Calculated properties

| compound | symmetry | case | method | remark | formation energy per atom [eV/atom] | lab value |
|---|---|---|---|---|---|---|
| HfO8SiTi2 | P2/m | - | optB88-vdW | doubtful: it includes the strain energy of another functional's geometry | -3.33 | - |
| CdN2Si | P-6m2 | - | SevenNet-0 (machine-learned potential) | doubtful: it includes the strain energy of another functional's geometry | 0.86 | - |
| CuZn2O3 | P3m1 | - | DFT-PBE | - | -1.07 | - |
| O6SeW | P4mm | - | revTPSS | doubtful: it includes the strain energy of another functional's geometry | -0.95 | - |
| ZrC | P63mc | started as P63mc (form 1) | RPBE | doubtful: it includes the strain energy of another functional's geometry | -0.39 | ZrC (NaCl type, Fm-3m): formation enthalpy -45 kcal/mol |
| Sr2ZrVO6 | P4/mmm | - | LAK | doubtful: it includes the strain energy of another functional's geometry | -3.33 | - |
| Al2NP | P3m1 | - | SCAN | - | -0.86 | - |
| O2RuS2Sr2 | Imm2 | - | DFT (r2SCAN) | - | -1.75 | - |
| AlNi3 | Fm-3m | - | PET-OMat-S (machine-learned potential) | - | -0.38 | AlNi3 (L1_2, Pm-3m): formation enthalpy -37.5 kcal/mol |
| NbO6Pb2Sc | Amm2 | - | vdW-DF | doubtful: it includes the strain energy of another functional's geometry | -2.50 | - |
| Au3In4 | I4/mmm | - | PET-OMat-S (machine-learned potential) | - | -0.12 | - |
| Al3As4Ga2P | R3m | - | DFT-PBE | - | -0.44 | - |